Simulation summary

compound  symmetry  system  method  remark  result
ordered In$_{0.5}$Al$_{0.5}$Bi  P$\bar{4}$m2  +0.8% biaxial strain in the (001) plane  revPBE  -  energy relative to the unstrained cell 0.622 meV/atom; mean in-plane stress, positive in tension 0.388 GPa
LuVS$_4$  I4$_1$/amd  -3% uniaxial strain along [110], other dimensions held  PET-OMat-S+D3(BJ) (machine-learned potential)  -  energy relative to the unstrained cell 5.282 meV/atom; uniaxial stress, positive in tension -2.586 GPa
PdNiGeSi  Pm  +1.6% uniaxial strain along [100]  DFT-r2SCAN  doubtful: the k-mesh, or the interpolation on it, may be too coarse  energy relative to the unstrained cell 1.217 meV/atom; uniaxial stress, positive in tension 0.712 GPa
VTiCN  R3m  -0.5% uniaxial strain along [0001]  PET-OMAD-S (machine-learned potential)  -  energy relative to the unstrained cell 0.261 meV/atom; uniaxial stress, positive in tension -1.908 GPa
Al$_3$V$_3$N$_8$  P$\bar{6}$  -1.6% uniaxial strain along [1-100]  MACE-MPA-0 (machine-learned potential)  -  energy relative to the unstrained cell 0.845 meV/atom; uniaxial stress, positive in tension -1.298 GPa
ordered Ga$_{0.5}$Al$_{0.5}$As$_{0.5}$Sb$_{0.5}$  P3m1  +3.6% uniaxial strain along [1-100]  PBE+D3  -  energy relative to the unstrained cell 8.862 meV/atom; uniaxial stress, positive in tension 3.022 GPa
BaMnSb$_2$  I4/mmm  +1% biaxial strain in the (001) plane  PET-OMat-S (machine-learned potential)  -  energy relative to the unstrained cell 0.831 meV/atom; mean in-plane stress, positive in tension 0.429 GPa
YScN$_2$  P4/mmm  +1.6% uniaxial strain along [110], other dimensions held  DFT-PBE  -  energy relative to the unstrained cell 3.137 meV/atom; uniaxial stress, positive in tension 4.923 GPa